Computed values

At the DFT (LDA) level, Rh3Co2Ni (R32) shows an electronic DOS in a window of about ±0.4 eV centered on the Fermi energy of 1.445 states/eV per atom, a spin polarization near EF of -5.66 % and a maximum site-projected spin moment of 1.678 Bohr magnetons.

At the PBEsol+D3(BJ) level, a neutral indium vacancy defect (next to 4 Sb) in AlInSbAs (P3m1, no. 156) (36-atom simulation cell, with respect to the elemental phases) (remark: doubtful: it includes the strain energy of another functional's geometry) shows a ΔEf of 1.6 eV.

At the MACE-MPA-0 (machine-learned potential) level, a neutral carbon vacancy defect (next to 3 Hf and 3 Mo) in MoHf3C4 (R-3m, no. 166) (32-atom simulation cell, with respect to the elemental phases) shows a ΔEf of 0.1 eV.

According to r2SCAN+D3(BJ), a 2D slab of W2SSe3 (Pmn2_1, no. 31) (layer count 3) (remark: doubtful) has an electron affinity of 4.4 eV.

At the DFT (PBEsol) level, IrRuO4 (Cmmm, no. 65) (remark: without LO-TO splitting) shows a highest optical phonon frequency at Γ of 722 cm-1.

According to DFT (LDA), FeCo (Cmmm, no. 65) (remark: doubtful: it includes the strain energy of another functional's geometry) has an E_form of 0.0 eV per atom.

Measurements on Li3Sb (hexagonal, P63/mmc) find an electron affinity of 2.9 eV (n-type). According to TPSS, the (110) surface of Li3Sb (Fm-3m) (9.3 Å film) has an electron affinity of 2.7 eV.

According to GLLB-SC, a 2D slab of HfNCl (Pmmn, no. 59) (layer count 2) has a hole effective mass (harmonic mean over directions) of 0.407 m0.